Calculated properties

harmonic transition-state theory on r²SCAN+rVV10//rev-vdW-DF2 gives Al(CH3)2F* decomposition to Al(CH3)F* + CH3* on an Al-terminated γ-TiAl(110) slab (remark: the same calculation in rev-vdW-DF2 missed its lab check on barriers; the slab's lower magnetic state isn't used) a log10 of the forward rate constant in s⁻¹ at 200 °C of 11.7, a log10 of the forward rate constant in s⁻¹ at 300 °C of 11.9, a log10 of the forward rate constant in s⁻¹ at 400 °C of 12.1, a log₁₀(k_−1/s⁻¹), reverse step, per site with θ = 1 for each reacting adsorbate, T = 300 °C of 11.5 and a base-10 logarithm of the reactive sticking coefficient at 300 °C of 0.0. r²SCAN+rVV10 predicts that antipolar orthorhombic (Pbca) ZrO2 co-doped with 12.5 cat.% Sc and 12.5 cat.% Nb (stress-free, one quasi-random Zr24Sc4Nb4O64 cell) has a V per cation of 33.05 Å3.